{"formula": "monoclinic Cu2VSeS3", "sg": "Cm", "xc": "MS0", "electronic density of states near the Fermi level (within about 0.4 eV) [states/eV per atom]": 0.581}
{"formula": "orthorhombic Nb2FePtSn2", "sg": "Fdd2", "case": "Tl at the Sn position (Tl_{Sn}), 1 in 8", "xc": "TASK", "computed gap between the highest occupied and lowest unoccupied levels [eV]": 0.000}
{"formula": "trigonal Cd2HgSeTe2", "sg": "P3m1", "case": "neutral missing Cd atom (V_{Cd}) (next to 4 Se), 36-atom cell, from the pure elements", "xc": "PBEsol", "formation energy E_f [eV]": 2.92}
{"formula": "cubic PbHg3Te4", "sg": "P-43m", "case": "Sb at the Pb position (Sb_{Pb}), 1 in 4", "xc": "PBEsol", "computed gap between the highest occupied and lowest unoccupied levels [eV]": 0.000}
{"formula": "HfAs", "sg": "R3m", "case": "neutral C interstitial, 28-atom cell, Hf-rich", "xc": "optB86b-vdW", "remark": "doubtful: it includes the strain energy of another functional's geometry", "formation energy E_f [eV]": 2.64}
{"formula": "BaV2F6", "sg": "P-31m", "case": "(11-20) surface, 5.5 Å film", "xc": "r2SCAN", "remark": "not the ground state", "computed VBM–CBM gap [eV]": 1.32}
{"formula": "TiAl", "sg": "P3m1", "case": "Nb substituting for Ti (site 1 of 5), 1 in 20", "xc": "rev-vdW-DF2", "remark": "doubtful: it includes the strain energy of another functional's geometry", "substitutional energy [eV]": 0.30}
{"formula": "orthorhombic CdHgSeTe", "sg": "Pmc21", "xc": "PET-OMat-S (machine-learned potential)", "bulk modulus [GPa]": 37}